Formula	Case	Theory	Remark	Critical defect density n$_c$ for a 10% loss of lattice thermal conductivity (LTC) at room temperature [cm^-3]	Critical defect density n$_c$ for a 50% loss of lattice thermal conductivity (LTC) at room temperature [cm^-3]
zinc-blende GeSi	substitutional Au impurity at the Ge site ($\mathrm{Au_{Ge}}$), modeled as ordered, charge state q = +1, no phonon scattering by electrons or holes	PBEsol (partly with r²SCAN force constants) + T-matrix and Boltzmann transport	the same calculation in r2SCAN missed its lab check on dopants that give free carriers; rough, as its electronic state depends on the k-points; the real, disordered material conducts heat much less well; the force constants are rough	4.2e+17	1e+19